{"compound": "VNi3Se4", "space_group": "P-43m", "system": "Cr substituting for V, 1 in 4", "method": "r2SCAN", "remark": "doubtful: the cells may be in different spin or electronic states, so their differences needn't come from the stated change", "density of states within about 0.4 eV of the Fermi level [states/eV per atom]": 0.596}
{"compound": "Sc3ZnAl3Ge2", "space_group": "P31m", "system": "neutral Al interstitial, 27-atom cell", "method": "HSE06", "density of states within about 0.4 eV of the Fermi level [states/eV per atom]": 0.353}